Calculated properties

VMn3O8 (Pmmm) was studied in MACE-MPA-0 (machine-learned potential), where its bulk modulus equals 135 GPa.

Within HSE06@PBE, Ge4OS3 (Pm) (-1.6% uniaxial strain along [010]) is found to have a calculated smallest direct gap of 2.009 eV.

BiInS2Te (Imm2) (under an applied pressure of 4 GPa) was studied in HSE06@PBE, where its calculated smallest direct gap equals 1.083 eV.

Ge7S2Se5 (Immm) was studied in AM05 (remark: doubtful: it includes the strain energy of another functional's geometry), where its formation energy equals -0.2 eV/atom.

A free-standing 2D crystal of BSb was studied in PBE+D3(BJ), where its electron affinity equals 4.2 eV.

Ga2PAs (F-43m) was studied in GFN1-xTB (tight binding), where its volume equals 23 Å³/atom.

Within r2SCAN meta-GGA, MgFBr (P63/mmc) (ε = +2.4% along [1-100], all other strain components zero) is found to have a hole mass (harmonic mean over directions) of 1.694 m_e, an energy relative to the unstrained cell of 1.321 meV/atom and a uniaxial stress, positive in tension of 0.987 GPa.

InSn (Pm-3m) was studied in rev-vdW-DF2, where its volume equals 28 Å³/atom.

BiSbSe2Cl2 (P21/m) was studied in HSE06 hybrid DFT, where its calculated smallest direct gap equals 2.193 eV.

Within DFT (PBEsol), Fe2CoNiB2 (Pma2) (+1.5% biaxial strain in the (001) plane) is found to have a volume of 9 Å³/atom.

CoNiAl2 (Pmm2) (+0.5% uniaxial strain along [001]) was studied in SCAN, where its density of states within about 0.2 eV of the Fermi level equals 0.516 states/eV per atom and its mean Fermi velocity equals 3.653 10⁵ m/s.

Na5Cd2As3 (I4/mmm) was studied in PET-OMat-S (machine-learned potential), where its volume equals 24 Å³/atom.